Computed values

orthorhombic GeSiO<sub>4</sub>(010) surface (Cmmm, orthorhombic), slab thickness = 6.1 Å
functional: DFT-PBE
electron affinity: 5.38 eV

monoclinic hafnium titanate(010) surface (Pc, monoclinic), slab thickness = 10.0 Å
functional: DFT-PBE
electron affinity: 4.20 eV

gallium telluride, atomically thin sheet
functional: r2SCAN+rVV10
electron affinity: 3.85 eV

trigonal GaInSe<sub>2</sub> (P-3m1, trigonal), atomically thin sheet, layer count 3
functional: DFT (LDA)
remark: doubtful
electron affinity: 5.02 eV

hafnium oxide, film, in (001) orientation,, slab thickness of about 8 Å
functional: HSE06@PBE
electron affinity: 1.68 eV

Ga2AlAsSb2 (Imm2), (100) surface, 6.4 Å film
functional: DFT-r2SCAN
electron affinity: 4.73 eV

NbMo2ReS8 (Pm), sheet, 2 layers
functional: PBE+D3(BJ)
remark: doubtful
electron affinity: 4.45 eV

marcasite-type ruthenium diphosphide(010) surface, slab thickness = 11.7 Å
functional: HSEsol
electron affinity: 4.90 eV

monoclinic AlGa<sub>3</sub>N<sub>3</sub>P(010) surface (Cm, monoclinic), slab thickness = 5.0 Å
functional: DFT-r2SCAN
electron affinity: 3.82 eV

monoclinic SnGe<sub>2</sub>N<sub>4</sub>(010) surface (P2<sub>1</sub>/m, monoclinic), slab thickness = 4.8 Å
functional: DFT-r2SCAN
electron affinity: 5.77 eV

anatase-type ZrO2 (I41/amd), (001) surface, 13.5 Å film
functional: DFT-PBE
electron affinity: 2.82 eV
experimental value: ZrO2 (phase not stated): electron affinity = 2.07 eV

ScN, (001) film, about 11 Å thick, with Al for the outermost Sc
functional: LAK
electron affinity: 4.67 eV

SnSSe, atomically thin sheet
functional: DFT-HSE06
remark: doubtful
electron affinity: 4.84 eV

Ca2Si (Fm-3m), (111) surface, 8.3 Å film
functional: DFT-PBEsol
electron affinity: 2.08 eV

rhombohedral PbSrTe<sub>2</sub>(11-20) surface (R-3m, rhombohedral), slab thickness = 7.1 Å
functional: HSE06@PBE
electron affinity: 3.32 eV

monoclinic BiSb<sub>5</sub>Te<sub>9</sub> (Cm, monoclinic), atomically thin sheet, 1L
functional: PBE+D3(BJ)
electron affinity: 4.20 eV